r2SCAN gives the neutral V_Ta defect in Ta2S (Pbcm, no. 57) (8e (0.1, 0.6, 0.59), Ta-rich environment) a defect formation enthalpy ΔHf of 2.6 eV.
r2SCAN gives the neutral V_Sr defect in Sr2CuFeO3S (P4/nmm, no. 129) (Wyckoff position 2c at (0.25, 0.25, 0.41), Sr-rich limit) a defect formation enthalpy ΔHf of 4.7 eV.
r2SCAN+U predicts that the neutral Vac_V defect in CrVMoO7 (P-1, no. 2) (under vanadium-rich conditions) has a defect formation enthalpy ΔHf of 10.6 eV.
r2SCAN predicts that the neutral V_O defect in KHo(CO3)2 (C2/c, no. 15) (Wyckoff position 8f (0.23, 0.02, 0.62), in the O-rich limit) has a defect formation enthalpy ΔHf of 4.8 eV.